Calculated properties

Formula  System  Method  Remark  Initial-state Bader charge of Hf (no core hole) [e]  Bader charge on Hf in the core-hole state, including the charge of the hole [e]  Ground-state μ$_{spin}$(Hf) [μ_B]  Hf atomic spin moment (core-hole state) [μ_B]
hydroxylated m-HfO$_{2}$($\bar{1}$11) slab with 2.3 singly coordinated and 2.3 bridge-bonded OH groups per nm² of surface  surface Hf atom (bonded to 6 O, and to Cl of the adsorbate; 2.0 Å below the adsorbate-free surface's top heavy atom; one of 3 alike) beside the adsorbed product of the step O-H* + WCl5 → O-WCl4* + HCl, 0.76 nm⁻² coverage  r2SCAN on r2SCAN+rVV10 geometries  the product may have lower forms  2.61  2.69  0.01  0.15